According to PET-MAD-S 1.6 (machine-learned potential), Ba4Bi2PN (space group Amm2) has a lowest optical phonon frequency at Γ (imaginary shown as negative) of -49.17 cm⁻¹. At the non-SCC DFTB (tight binding) level, β-trisilicon tetranitride (+1.5% uniaxial deformation along [0001]) shows a lowest optical phonon frequency at Γ (imaginary shown as negative) of 132.6 cm⁻¹. According to DFT (PBE), an atomically thin sheet of GaS (gallium monosulfide) (uniaxially strained in-plane by +1.6%, normal to a shortest lattice vector, remaining dimensions unchanged) has a lowest optical phonon frequency at Γ (imaginary shown as negative) of 68.94 cm⁻¹. According to PET-OMat-S (machine-learned potential), La1 Rb1 S2 (space group R-3m) (under biaxial strain of -2% in the (0001) plane) has a lowest optical phonon frequency at Γ (imaginary shown as negative) of 64.51 cm⁻¹. According to MACE-MPA-0 (machine-learned potential), Cd3 Ga2 Pt3 (space group Pmm2) has a lowest optical phonon frequency at Γ (imaginary shown as negative) of 42.36 cm⁻¹. According to PET-OMat-S (machine-learned potential), Br1 Mg2 Sb1 (space group P-6m2) has a lowest optical phonon frequency at Γ (imaginary shown as negative) of 25.38 cm⁻¹. At the PBE+D3(BJ) level, ordered WSe0.5Te1.5 (space group P3m1) (at 1.5 GPa) shows a lowest optical phonon frequency at Γ (imaginary shown as negative) of 31.93 cm⁻¹. At the DFT (PBEsol) level, ordered HgSe0.75Te0.25 (space group P3m1) shows a lowest optical phonon frequency at Γ (imaginary shown as negative) of 16.88 cm⁻¹. According to r2SCAN+rVV10, Sb2Te3 (antimony tritelluride) (space group R-3m) (under biaxial strain of -1.5% in the (0001) plane) has a lowest optical phonon frequency at Γ (imaginary shown as negative) of 48.09 cm⁻¹. According to PET-MAD-S 1.6 (machine-learned potential), S2 Sb2 Sn1 Te2 (space group I-4m2) has a lowest optical phonon frequency at Γ (imaginary shown as negative) of -221.1 cm⁻¹. At the DFT (r2SCAN) level, ordered Ge0.5Si0.5O2 (space group Cmmm) (+1.2% uniaxial deformation along [100]) shows a lowest optical phonon frequency at Γ (imaginary shown as negative) of 198.1 cm⁻¹ and an average electronic part of the relative permittivity of 3.615. According to PBE+D3(BJ), Sb2 Se2 Te1 (space group R3m) (under biaxial strain of +1% in the (0001) plane) has a lowest optical phonon frequency at Γ (imaginary shown as negative) of 50.60 cm⁻¹.